Calculated properties

compound; symmetry; theory; wavenumber of the lowest-lying optical phonon at the Brillouin zone centre (negative if imaginary) [cm^-1]
GePb₂O₆; C2, monoclinic; MACE-MPA-0 (machine-learned potential); 65.07